DFT results

crystal; space group; case; functional; remark; result
ScNiBi2; P4/nmm; on the lattice of GdNiBi2; DFT-PBEsol; -; density of states within about 0.2 eV of the Fermi level 0.648 states/eV per atom
La2Ni3MnGa4; P-4m2; -; AM05; -; "density of states within about 0.2 eV of the Fermi level 0.828 states/eV per atom; spin polarisation near the Fermi level 6.37 %; largest spin moment on one atom 3.029 μB"
ScAuPd4; F-43m; on the lattice of ErAuPd4; HISS; -; density of states within about 0.2 eV of the Fermi level 0.455 states/eV per atom
Nb2Ti3N5; P-6m2; on the lattice of Nb2Mo3N5; DFT-r2SCAN; -; "density of states within about 0.2 eV of the Fermi level 0.229 states/eV per atom; spin polarisation near the Fermi level -69.27 %; largest spin moment on one atom 0.715 μB"
FeCoPtNi; Pmmm; -0.5% biaxial strain in the (001) plane; DFT-PBEsol; -; "density of states within about 0.2 eV of the Fermi level 0.751 states/eV per atom; spin polarisation near the Fermi level -36.33 %; largest spin moment on one atom 2.839 μB; energy relative to the unstrained cell 0.664 meV/atom; mean in-plane stress, positive in tension -1.760 GPa"
Zr3Ti3Ga2; P-6m2; -; BLYP; doubtful: the average over energy may be far from the value at the Fermi level itself, and can even change the other way; density of states within about 0.2 eV of the Fermi level 0.925 states/eV per atom
Ti3Co3GeSi2; P-6; -; DFT (LDA); -; density of states within about 0.2 eV of the Fermi level 0.785 states/eV per atom
Ca2HfZrSb4; P2/m; -; DFT-HSE06; -; density of states within about 0.2 eV of the Fermi level 0.139 states/eV per atom